{"formula": "zinc-blende ZnS", "sg": "F-43m", "case": "Cr substituting for Zn, 1 in 16", "xc": "DFT-r2SCAN", "substitution energy E_sub [eV]": 1.24}
{"formula": "NiAg8", "sg": "I4/mmm", "case": "substitutional gold impurity at the silver site (next to 10 Ag and 2 Ni), 1 in 24", "xc": "PET-OMAD-S (machine-learned potential)", "substitution energy E_sub [eV]": -0.21}
{"formula": "TaMoN", "sg": "P4/nmm", "case": "substitutional zirconium impurity at the tantalum site, 1 in 8", "xc": "rMS-RPBEl", "remark": "doubtful: it includes the strain energy of another functional's geometry", "substitution energy E_sub [eV]": -1.35}
{"formula": "Ir2ZnGa", "sg": "Fm-3m", "case": "substitutional cadmium impurity at the gallium site, 1 in 8", "xc": "DFT-r2SCAN", "substitution energy E_sub [eV]": 2.00}
{"formula": "YRh2NiB", "sg": "P2/m", "case": "substitutional gallium impurity at the boron site, 1 in 6", "xc": "DFT-HSE06", "substitution energy E_sub [eV]": 1.88}
{"formula": "monoclinic LaTaO4", "sg": "P21/c", "case": "C substituting for O (site 4 of 4), 1 in 16", "xc": "SevenNet-l3i5 (machine-learned potential)", "substitution energy E_sub [eV]": 7.68}
{"formula": "Sr4Hf3TiO12", "sg": "P-1", "case": "F substituting for O (site 5 of 6), 1 in 24", "xc": "DFT-PBEsol", "substitution energy E_sub [eV]": 0.46}
{"formula": "Al6P5As", "sg": "C222", "case": "substitutional mercury impurity at the aluminum site (next to 1 As and 3 P), 1 in 24", "xc": "mBEEF", "remark": "doubtful: it includes the strain energy of another functional's geometry", "substitution energy E_sub [eV]": 2.94}
{"formula": "Ba2As", "sg": "Pnma", "case": "substitutional germanium impurity at the arsenic site, 1 in 8", "xc": "PET-MAD-S 1.6 (machine-learned potential)", "substitution energy E_sub [eV]": 1.07}
{"formula": "SrZnSb2", "sg": "P4/nmm", "case": "substitutional calcium impurity at the strontium site, 1 in 8", "xc": "DFT-PBEsol", "substitution energy E_sub [eV]": 0.23}
{"formula": "YSc2", "sg": "P-3m1", "case": "substitutional hafnium impurity at the yttrium site, 1 in 9", "xc": "DFT-HSE06", "remark": "doubtful: it includes the strain energy of another functional's geometry", "substitution energy E_sub [eV]": 0.13}
{"formula": "WP2", "sg": "C2/m", "case": "substitutional bismuth impurity at the phosphorus site (6-fold site), 1 in 24", "xc": "DFT-r2SCAN", "substitution energy E_sub [eV]": 3.26}
{"formula": "ScIr6Si4", "sg": "P-6m2", "case": "substitutional arsenic impurity at the silicon site (6-fold site), 1 in 12", "xc": "DFT-PBEsol", "substitution energy E_sub [eV]": 1.25}
{"formula": "Hf2Ir", "sg": "Fd-3m", "case": "Nb substituting for Hf (6-fold site), 1 in 16", "xc": "DFT-HSE06", "remark": "doubtful: it includes the strain energy of another functional's geometry", "substitution energy E_sub [eV]": 0.54}
{"formula": "alpha-Cr5Al8", "sg": "R3m", "case": "substitutional gallium impurity at the aluminum site (next to 9 Al and 3 Cr), 1 in 16", "xc": "DFT-PBEsol", "substitution energy E_sub [eV]": 0.21}
{"formula": "Cu2HgSnTe4", "sg": "I-42m", "case": "substitutional magnesium impurity at the mercury site, 1 in 4", "xc": "DFT-r2SCAN", "substitution energy E_sub [eV]": -1.54}
{"formula": "Ti3Ta3Si4", "sg": "C2", "case": "Ga substituting for Si (site 3 of 3), 1 in 12", "xc": "DFT-PBEsol", "substitution energy E_sub [eV]": 0.84}
{"formula": "ScNbAs", "sg": "P4/nmm", "case": "substitutional zirconium impurity at the scandium site, 1 in 8", "xc": "optB88-vdW", "remark": "doubtful: it includes the strain energy of another functional's geometry", "substitution energy E_sub [eV]": 0.14}
{"formula": "Zr2WGe2", "sg": "P4/mbm", "case": "substitutional hafnium impurity at the zirconium site, 1 in 12", "xc": "r2SCAN+SOC", "remark": "doubtful: it includes the strain energy of another functional's geometry", "substitution energy E_sub [eV]": 0.19}
{"formula": "CoCu2Al2", "sg": "I4mm", "case": "substitutional nickel impurity at the cobalt site, 1 in 5", "xc": "DFT-PBEsol", "substitution energy E_sub [eV]": -0.38}
{"formula": "Ta3W2", "sg": "I4/mmm", "case": "substitutional molybdenum impurity at the tungsten site, 1 in 10", "xc": "DFT (LDA)", "remark": "doubtful: it includes the strain energy of another functional's geometry", "substitution energy E_sub [eV]": -0.20}
{"formula": "CuAlTe2", "sg": "I-42d", "case": "substitutional tin impurity at the copper site, 1 in 10", "xc": "PET-MAD-S 1.6 (machine-learned potential)", "substitution energy E_sub [eV]": 1.66}
{"formula": "LuFe4B", "sg": "P6/mmm", "case": "substitutional carbon impurity at the boron site, 1 in 6", "xc": "DFT-r2SCAN", "substitution energy E_sub [eV]": 0.78}
{"formula": "NbSe2", "sg": "P63/mmc", "case": "substitutional indium impurity at the niobium site (site 2 of 2), 1 in 12", "xc": "r2SCAN+SOC", "remark": "doubtful: it includes the strain energy of another functional's geometry", "substitution energy E_sub [eV]": 3.05}